Simulation summary

Compound & Symmetry & System & Method & Remark & Ordering energy ΔE_ord (CE of a machine-learned interatomic potential, with scaling to DFT) [meV per atom] \\
\hline
Ga2SnTe & I-42d & pair: Sn Te & PET-MAD, in a cluster expansion on structures that the potential relaxed and DFT didn't & not scaled to DFT & 46 \\
Ca3ScPd4 & P4/mmm & pair: Ca Sc & PET-MAD, in a cluster expansion on structures that the potential relaxed and DFT didn't & not scaled to DFT & 12 \\